{"formula": "Li3TaO4", "sg": "Pmn21", "case": "at 7.5 GPa", "xc": "DFT (LDA)", "CBM effective mass [m_0]": 0.99}
{"formula": "Ga4Se3S", "sg": "P63mc", "xc": "EV93", "CBM effective mass [m_0]": 0.21}
{"formula": "Na2CaBr4", "sg": "I4/mmm", "xc": "DFT-r2SCAN", "CBM effective mass [m_0]": 0.42}
{"formula": "B₂AsP", "sg": "P4̄m2", "xc": "DFT-r2SCAN", "CBM effective mass [m_0]": 0.33}
{"formula": "Hf2SnS5Se", "sg": "P3m1", "case": "+3% biaxial strain in the (0001) plane, other dimensions held", "xc": "rev-vdW-DF2", "CBM effective mass [m_0]": 0.61}
{"formula": "C₁₀H₁₄O₄Pt", "sg": "P1̄", "case": "under an applied pressure of 3 GPa", "xc": "DFT (LDA)", "CBM effective mass [m_0]": 1.69}
{"formula": "TiAgF₆ (titanium silver fluoride)", "sg": "P1̄", "xc": "DFT-r2SCAN", "remark": "doubtful", "CBM effective mass [m_0]": 1.66}
{"formula": "orthorhombic MgSiN2", "sg": "Pna21", "case": "at 6 GPa", "xc": "DFT-r2SCAN", "CBM effective mass [m_0]": 0.37}
{"formula": "alpha-UH₂O₄", "case": "under biaxial strain of +2% in the (100) plane", "xc": "DFT-PBEsol", "remark": "doubtful", "CBM effective mass [m_0]": 3.97}
{"formula": "tetragonal Zn₃P₂", "case": "under an applied pressure of 15 GPa", "xc": "DFT-r2SCAN", "CBM effective mass [m_0]": 0.30}
{"formula": "Al₂Ti₂O₇ (aluminum titanium oxide)", "sg": "C2/m", "xc": "DFT-r2SCAN", "CBM effective mass [m_0]": 1.71}
{"formula": "CsGeBiCl₆", "sg": "P312", "xc": "DFT-PBEsol", "CBM effective mass [m_0]": 0.80}
{"formula": "K2TeAt6", "sg": "I4/m", "xc": "DFT-HSE06", "CBM effective mass [m_0]": 0.42}
{"formula": "N", "sg": "C2/c", "xc": "rev-vdW-DF2", "CBM effective mass [m_0]": 2.17}
{"formula": "Cs2CoSeSF", "sg": "Cm", "xc": "DFT-HSE06", "remark": "doubtful", "CBM effective mass [m_0]": 0.75}
{"formula": "Li₃NbS₂Se₂", "sg": "Cmm2", "case": "under biaxial strain of +0.8% in the (100) plane", "xc": "DFT-PBEsol", "CBM effective mass [m_0]": 1.72}